First-principles data

## Cu6Pt in R-3m, (10-11) slab, 10.4 Å thick
optB88-vdW results
remark: doubtful: it includes the strain energy of another functional's geometry
surface energy: 1.67 J/m2

## La6PSb5 in C2/m, (0 1 0) slab, 20.3 Å thick
DFT (PBEsol) results
surface energy: 1.00 J/m2

## Ta2NbWC3 in R3m, (11-20) surface, 7.7 Å film
HSE06 hybrid DFT results
remark: doubtful: it includes the strain energy of another functional's geometry
surface energy: 3.45 J/m2

## WTiO4 in P21212, (100) surface, 9.3 Å film
DFT (PBEsol) results
surface energy: 1.27 J/m2

## VNiGe in Pnma, (110) surface, 9.3 Å film
HSE06 hybrid DFT results
remark: doubtful: it includes the strain energy of another functional's geometry
surface energy: 2.16 J/m2

## AgAuS2 in C2/m, (010) surface, 5.4 Å film
SevenNet-0 (machine-learned potential) results
surface energy: 0.73 J/m2

## Ga4MgSr in P-6m2, (11-20) slab, 6.6 Å thick
HISS results
remark: doubtful: it includes the strain energy of another functional's geometry
surface energy: 0.74 J/m2

## BaLaPd2P2 in P-3m1, (11-20) surface, 8.4 Å film
r2SCAN+SOC results
remark: doubtful: it includes the strain energy of another functional's geometry
surface energy: 1.13 J/m2

## HgCd5O6 in C2/m, (0 1 0) slab, 10.0 Å thick
HSE06 hybrid DFT results
remark: doubtful: it includes the strain energy of another functional's geometry
surface energy: 1.36 J/m2

## Ba2MoO4 in I4/mmm, (001) surface, 20.2 Å film
CHGNet 0.3.0 (machine-learned potential) results
surface energy: 0.24 J/m2

## PtCoW2 in I4/mmm, (1 0 0) slab, 5.6 Å thick
HSE03+SOC results
remark: doubtful: it includes the strain energy of another functional's geometry
surface energy: 3.48 J/m2

## InSrClBr2 in P2_1/m, (0 1 0) slab, 14.1 Å thick
PET-OMAD-S (machine-learned potential) results
surface energy: 0.20 J/m2

## Ga5N2As2Sb in R3m, (11-20) slab, 3.7 Å thick
DFT (PBEsol) results
surface energy: 0.12 J/m2

## barium fluosilicate (BaSiF6) in Fm-3m, (1 1 0) slab, 12.1 Å thick
DFT (PBEsol) results
surface energy: 0.48 J/m2

## Ir5Fe in Cm, (0 1 0) slab, 8.1 Å thick
r2SCAN meta-GGA results
surface energy: 2.96 J/m2

## PdPtTeSe3 in Pc, (0 1 0) slab, 6.0 Å thick
rev-vdW-DF2 results
remark: doubtful: it includes the strain energy of another functional's geometry
surface energy: 0.70 J/m2

## MgIrAgIn in F-43m, (110) surface, 9.1 Å film
HSE06 hybrid DFT results
remark: doubtful: it includes the strain energy of another functional's geometry
surface energy: 1.06 J/m2

## Ta2RuSi2 in C2/m, (001) surface, 7.9 Å film
DFT (PBEsol) results
surface energy: 2.84 J/m2

## CaAuIn in Pnma, (100) surface, 10.9 Å film
WC results
remark: doubtful: it includes the strain energy of another functional's geometry
surface energy: 1.06 J/m2

## IrGe2 in Fm-3m, (110) surface, 16.7 Å film
DFT-LDA results
remark: doubtful: it includes the strain energy of another functional's geometry
surface energy: 1.32 J/m2

## AlAg2Au5 in Pbam, (1 0 0) slab, 5.6 Å thick
HSE06 hybrid DFT results
remark: doubtful: it includes the strain energy of another functional's geometry
surface energy: 0.94 J/m2

## Ru3Ta2 in I4/mmm, (1 1 0) slab, 8.9 Å thick
DFT-LDA results
remark: doubtful: it includes the strain energy of another functional's geometry
surface energy: 2.92 J/m2

## CuCo4Ti5 in P4/mmm, (1 1 0) slab, 6.2 Å thick
EAM (force field) results
surface energy: 1.68 J/m2

## InPd2Zr3 in P4/mmm, (1 1 0) slab, 6.6 Å thick
DFT (PBEsol) results
surface energy: 1.51 J/m2